DFT results

Ge randomly substituted for Si in moly disilicide (MoSi₂) (I4/mmm, No. 139) (c = 3.2/100 per lattice site, or 5% relative to Si sites only) was studied in DFT-PBEsol, where its minimum interatomic distance r_min for Ge-Ge pairs equals 2.67 Å, its shortest Ge–Mo distance equals 2.61 Å, its shortest Ge–Si distance equals 2.61 Å, its minimum interatomic distance r_min for Mo-Mo pairs equals 3.17 Å, its shortest Mo–Si distance equals 2.56 Å and its minimum interatomic distance r_min for Si-Si pairs equals 2.56 Å.